Calculated properties

* B4CO4 [I-4], (110) surface, 12.1 Å film: PBEsol E_surf 1.26 J/m2
* Rh2Pd13 [P-1], (010) surface, 11.6 Å film: r2SCAN (remark: doubtful) E_surf 1.89 J/m2
* zirconium copper silicide (ZrCu2Si2) [I4/mmm], (100) facet, 11.2 Å slab: r2SCAN+SOC (remark: doubtful: it includes the strain energy of another functional's geometry) E_surf 1.84 J/m2
* Li3CeBi2 intermetallic [P-3m1], (10-10) facet, 12.1 Å slab: SCAN+rVV10 (remark: doubtful: it includes the strain energy of another functional's geometry) E_surf 1.02 J/m2
* Si4CGe3 [I-42m], (100) surface, 7.9 Å film: r2SCAN+SOC (remark: doubtful: it includes the strain energy of another functional's geometry) E_surf 1.53 J/m2
* IrPTe [Pca21], (010) facet, 6.1 Å slab: PET-OMAD-S (machine-learned potential) E_surf 0.84 J/m2
* thallium chromium osmium oxide (TlCrOsO6) [P312], (11-20) facet, 5.1 Å slab: PET-OMat-S (machine-learned potential) E_surf 0.18 J/m2
* titanium niobium nitride (Ti2Nb3N5) [C2/m], (001) facet, 9.7 Å slab: r2SCAN+D3(BJ)-ATM E_surf 2.26 J/m2
* MgSc4Ag5 intermetallic [P4/mmm], (101) facet, 9.8 Å slab: HSE06 (remark: doubtful: it includes the strain energy of another functional's geometry) E_surf 1.36 J/m2
* AgAuTe [C2/m], (001) surface, 22.2 Å film: LDA (remark: doubtful: it includes the strain energy of another functional's geometry) E_surf 0.56 J/m2
* Ti3FeIr2 intermetallic [P4/mmm], (110) facet, 6.2 Å slab: PET-OMat-S (machine-learned potential) E_surf 2.20 J/m2
* zinc bismuth oxide (ZnBi2O6) [P-31m], (10-10) facet, 9.5 Å slab: HSE06 E_surf 1.39 J/m2
* BaYNO [Pca21], (100) surface, 10.7 Å film: r2SCAN E_surf 0.87 J/m2
* HfTiCu intermetallic [I4mm], (110) facet, 8.6 Å slab: PET-OMat-S (machine-learned potential) E_surf 1.79 J/m2
* Rh4Ni3Ge [I4/mmm], (100) surface, 3.8 Å film: PBEsol+SOC E_surf 2.27 J/m2
* tungsten dinitride (WN2) [P6422], (10-11) facet, 7.9 Å slab: PBEsol E_surf 1.61 J/m2
* calcium lanthanum cobalt germanide (CaLaCo4Ge4) [P4/mmm], (101) facet, 11.1 Å slab: PET-OMat-S (machine-learned potential) E_surf 1.31 J/m2
* palladium gallium fluoride (PdGaF6) [P-1], (010) facet, 11.2 Å slab: MS-PBEl (remark: doubtful: it includes the strain energy of another functional's geometry) E_surf 0.25 J/m2
* TiAu2Zn2 intermetallic [Cmcm], (110) facet, 8.2 Å slab: r2SCAN+SOC E_surf 1.43 J/m2
* Ca2La3Ir2 [C2/m], (110) surface, 3.7 Å film: vdW-DF2 (remark: doubtful: it includes the strain energy of another functional's geometry) E_surf 0.88 J/m2
* lead tin selenide (PbSnSe2) [P4/nmm], (100) facet, 4.4 Å slab: HISS (remark: doubtful: it includes the strain energy of another functional's geometry) E_surf 0.13 J/m2
* VFePtPd intermetallic [I-4m2], (100) facet, 3.8 Å slab: SevenNet-l3i5 (machine-learned potential) E_surf 1.54 J/m2
* ZrTi4Co intermetallic [P4/mmm], (110) facet, 6.3 Å slab: PBEsol E_surf 1.91 J/m2
* In2Se [C2/m], (110) surface, 7.8 Å film: r2SCAN (remark: doubtful: it includes the strain energy of another functional's geometry) E_surf 0.24 J/m2
* NiAgCu2 intermetallic [I4/mmm], (100) facet, 9.3 Å slab: EAM (force field) E_surf 1.34 J/m2
* TiPdNiAl [F-43m], (110) surface, 8.5 Å film: vdW-DF-cx (remark: doubtful: it includes the strain energy of another functional's geometry) E_surf 2.07 J/m2
* LaNiCuGa intermetallic [R3m], (11-20) facet, 8.4 Å slab: r2SCAN+rVV10 E_surf 1.47 J/m2
* MnNiSn intermetallic [F-43m], (110) facet, 8.2 Å slab: r2SCAN+rVV10 E_surf 1.53 J/m2
* HfNb2Sn intermetallic [P21/m], (010) facet, 5.4 Å slab: PET-OMAD-S (machine-learned potential) (remark: doubtful) E_surf 1.97 J/m2
* HfPdNi intermetallic [I4mm], (110) facet, 6.9 Å slab: r2SCAN E_surf 1.72 J/m2
* yttrium platinum selenide (Y5PtSe4) [I4/mmm], (100) facet, 8.0 Å slab: PET-OMat-S (machine-learned potential) E_surf 0.88 J/m2
* Ti2MoAu intermetallic [P4/mmm], (110) facet, 11.3 Å slab: HSE06 (remark: doubtful: it includes the strain energy of another functional's geometry) E_surf 2.09 J/m2